First-principles data

- InB3P3As in Cm, at 2 GPa: HSE06 theoretical E_gap 0.49 eV
- ordered Ba2.5Sr1.5CaZn in I4mm, I4mm site ordering, fraction of unlike pairs = 29%: r2SCAN+SOC DOS near EF (about ±0.4 eV) 1.230 states/eV per atom
- C7H6ClNO2 in P-1, 1.5 GPa: HSE06+D3 maximum first-shell bond length around hydrogen 1.087 angstrom, dilatation ΔV/V -9.314 %
- Mg8SSe7 in P3m1, -4.5% biaxial strain in the (0001) plane, other dimensions held: vdW-DF-C09 directionally averaged hole effective mass (harmonic mean) 0.719 mₑ